Within r2SCAN, of the electrons alone, at long wavelengths, InTeBr (space group P2₁/c) is found to have a birefringence magnitude of 0.393 and an index of refraction (n) of 2.412.
Within hybrid DFT (HSE06), lanthanum strontium aluminate (space group I4mm) is found to have a calculated VBM–CBM gap of 4.56 eV.
lithium cyanide (space group Pmmn) (gap: G0W0) was studied in the Bethe-Salpeter equation (on r2SCAN's bands, from G0W0's gap), where its calculated excitation energy of the lowest bright exciton (using the G0W0 quasiparticle gap) equals 6.22 eV.
Within r2SCAN+rVV10, Pt₃Bi₂ (space group P6̄m2) is found to have a calculated VBM–CBM gap of 0.00 eV.
NaAlTe₂ (space group I4̄2d) was studied in DFT (r2SCAN), where its mean refractive index change per unit pressure equals 30.04 10⁻³ per GPa, its largest stress-optical coefficient equals 97.29 per TPa, its max. AOFM for longitudinal acoustic waves equals 52.12 10⁻¹⁵ s³/kg and its maximum n⁷p²/(ρv) for Brillouin scattering equals 671.9 10⁻⁹ m² s/kg.
Within r2SCAN+rVV10, antimony telluride iodide (space group C2/m) is found to have an effective mass of electrons of 0.29 m_e.
CsNb₆Se₈ (space group P3̄) was studied in r2SCAN+rVV10, from the Fermi surface, where its mean intraband plasma frequency equals 2.00 eV.
MgMnBr6 (space group R3) was studied in r2SCAN+rVV10, where its maximum magnetic moment on an individual atom equals 3.16 Bohr magnetons, its saturation magnetisation μ_0M_s equals 0.16 T and its energy by which FM order is favored over the best competing order equals 2.8 meV per magnetic atom.
Within r2SCAN+rVV10, Cs₂K₄HgS₃ (space group R3m) (gap: HSE06, wavelength: 589, thickness: 500) is found to have a calculated Kane energy at the minimum direct band gap of 0.07 eV.
PbBrCl₃ (space group P1̄) (gap: HSE06, wavelength: 589, thickness: 500) was studied in r2SCAN+rVV10 with independent particles and HSE06's gap, at 589 nm, where its sub-direct-gap refractive index n(589 nm) equals 2.25 and its birefringence Δn at 589 nm for a photon energy below the direct gap equals 0.782.
Within r2SCAN+rVV10, Hg₂AlSBr₂ (space group C2/m) is found to have a calculated VBM–CBM gap of 1.41 eV.
Within DFT (r2SCAN), CaNH (space group Pmmn) is found to have a formation energy of -0.88 eV per atom.
NbS₂Cl₂ (space group C2/m) (temperature: 300) was studied in r2SCAN+rVV10, where its maximum over directions of the lattice thermal conductivity (LTC) at 300 K using r²SCAN with a dispersion correction equals 12.4 W/m-K, its lattice thermal conductivity along the least conductive direction at 300 K (BTE, r2SCAN) equals 1.32 W/m-K, its κ_lat anisotropy (most conductive over least conductive direction) at T = 300 K in r2SCAN with a dispersion correction equals 9.3, its r2SCAN-BTE orientationally averaged lattice thermal conductivity at 300 K in the isotopically pure limit equals 7.33 W/m-K, its mean fractional phonon linewidth ⟨Γ/ω⟩ at T = 300 K from vdW-corrected r²SCAN equals 0.9 % and its fractional contribution of intermode tunnelling to κph at T = 300 K from the phonon Boltzmann equation in r2SCAN equals 2 %.
NaMo2Te4F (space group P63/mmc) was studied in r2SCAN+rVV10, where its net magnetization equals 0.00 Bohr magnetons per atom.
Within a calculation of effective masses (r2SCAN on HSE06+D3's structure, without spin-orbit coupling), HfGeTe₄ (space group Cmc2₁) is found to have a mean hole effective mass mh* of 0.49 m_e, an electron density-of-states effective mass of 0.64 m_e, an effective electron mass mn* in the direction of lowest mass of 0.32 m_e, an electron effective mass in the heaviest direction of 0.40 m_e, an energy separation to the next conduction band at the CBM of 0.00 eV and a density of states effective mass of holes mdh of 0.59 m_e.
PtRhSI5 (space group P-1) was studied in r2SCAN+rVV10, where its effective mass of electrons equals 1.30 m_e.
BaIn2Pb2 (space group C2/m) was studied in DFT (r2SCAN), where its volume equals 33.6 Å3/atom.
tristrontium diarsenate (space group R3̄m) was studied in DFT (r2SCAN), where its volume equals 13.9 Å3/atom.
Within r2SCAN with spin-orbit coupling, KAlTe2 (space group I-42d) is found to have a valley splitting at the valence band maximum (r2SCAN) of 0.000 meV.
Within linear response in PBEsol, Ra2CuCd (space group R3m) is found to have an EPC constant λ of 0.29.
ordered W₀.₅Mo₀.₅O₃ (space group Pc) was studied in r2SCAN+rVV10, where its calculated minimum vertical gap between the valence and conduction bands equals 2.53 eV.
KBr2Cl (space group C2/m) was studied in r2SCAN+rVV10, where its formation energy equals -1.12 eV per atom.
Within r2SCAN+rVV10, Tl₄SrS₃ (space group I4/mcm) is found to have a net magnetization of 0.00 Bohr magnetons per atom.
CuAs (space group P6₃/mmc) was studied in DFT (PBEsol), where its ωln equals 11.3 meV, its defect-free London length λL equals 33 nm, its ξ_clean equals 205 nm, its Fermi-surface variation of the superconducting energy gap Δ equals 37 %, its twice the first moment of the Eliashberg function α²F(ω) equals 138 meV² and its clean-limit depairing current density equals 45 MA/cm².